{"formula": "Au(111) deposited on FeP2(001)", "xc": "r2SCAN+rVV10", "shortest interfacial contact distance [angstrom]": 2.41, "interface dipole potential [eV]": 0.337}
{"formula": "V(111) deposited on BaSe3(100)", "xc": "r2SCAN+rVV10", "shortest interfacial contact distance [angstrom]": 2.47, "interface dipole potential [eV]": -0.672}
{"formula": "BaNiO3(10-10) deposited on trigonal GeO2(10-10)", "xc": "r2SCAN+rVV10", "shortest interfacial contact distance [angstrom]": 1.87, "interface dipole potential [eV]": -3.51}
{"formula": "tetragonal MoO2(100) deposited on Sr3V2O8(0001), fit 2", "xc": "r2SCAN+rVV10", "shortest interfacial contact distance [angstrom]": 2.63, "interface dipole potential [eV]": 1.56}
{"formula": "MnSb(10-11) deposited on PbClF(001)", "xc": "r2SCAN+rVV10", "shortest interfacial contact distance [angstrom]": 2.39, "interface dipole potential [eV]": -1.03}
{"formula": "Si(111) deposited on ThO2(111), fit 3", "xc": "r2SCAN+rVV10", "shortest interfacial contact distance [angstrom]": 1.71}
{"formula": "Pt(100) deposited on Cu2WS4(001)", "xc": "r2SCAN+rVV10", "shortest interfacial contact distance [angstrom]": 2.30, "interface dipole potential [eV]": 0.892}
{"formula": "Cmcm CrB(010) on F-43m TiCoSb(100)", "xc": "r2SCAN+rVV10", "shortest interfacial contact distance [angstrom]": 2.01, "interface dipole potential [eV]": 0.232}
{"formula": "R-3m PdCoO2(0001) on P2/c ScTaO4(110)", "xc": "r2SCAN+rVV10", "shortest interfacial contact distance [angstrom]": 2.00, "interface dipole potential [eV]": 0.158}
{"formula": "Fe2B(001) deposited on XeIF7(001)", "xc": "r2SCAN+rVV10", "shortest interfacial contact distance [angstrom]": 1.97, "interface dipole potential [eV]": -2.10}
{"formula": "Au(110) deposited on Li2AgSb(110), fit 3", "xc": "r2SCAN+rVV10", "shortest interfacial contact distance [angstrom]": 2.49, "interface dipole potential [eV]": 1.02}
{"formula": "P63/mmc C(0001) on R-3m BaNiF6(11-20)", "xc": "r2SCAN+rVV10", "shortest interfacial contact distance [angstrom]": 2.68, "interface dipole potential [eV]": -3.08}